1. RbVMnO6 in Imma: vdW-DF-C09 DOS near E_F (about ±0.4 eV) 0.417 states/eV per atom, electron spin polarization in an energy window around E_F 78.41 %, highest spin moment of any atom 0.932 μ_B